Calculated properties

HSE gives As on Si's site near the interface of pseudomorphic Si0.75Ge0.25 on Si(001) (2.1 Å into the Si0.75Ge0.25 from interface 1, site bonded to 4 Si) (remark: one site in one model; shallow levels aren't counted) a defect charge q stable over the whole Si0.75Ge0.25 bandgap of 1 e.
HISS predicts that B on Si's site near the interface of SiO2 on Si0.75Ge0.25(001) strained to Si (1.1 Å into the amorphous SiO2 from interface 1, at a site bonded to 4 O) (remark: one site in one model; shallow levels aren't counted) has a defect charge q stable over the whole Si0.75Ge0.25 bandgap of -1 e.